Simulation summary

Calculations on the Se(S) defect in Cu2CaGeS4 (I-42m) (1 in 16) with r2SCAN meta-GGA yield a substitutional energy of 0.30 eV.
Calculations on the Si(Ga) defect (next to 2 As and 2 P) in Ga3InPAs3 (Amm2) (1 in 12) with r2SCAN meta-GGA yield an a of 4.048 angstrom, a unit-cell parameter b of 8.129 angstrom, a c-axis lattice parameter of 11.48 angstrom, an average distance from the dopant site to its 4 nearest neighbors of 2.402 angstrom and a volumetric strain based on volume per atom of 0.496 %.
With DFT-LDA, we obtain for TlCdFBr2 (P21/m) a volume of 24.8 Å3/atom.
With mBEEF, we obtain for the Cs(Ba) defect in barium niobium oxide (Ba2Nb5O9) (P4/mmm) (1 in 4) (remark: doubtful: it includes the strain energy of another functional's geometry) a substitutional energy of 2.67 eV.